1. famatinite Cu$_3$SbS$_4$, Sn$_{S}$, doped with 6.25% tin: PBEsol density of states within about 0.4 eV of the Fermi level 0.328 states/eV per atom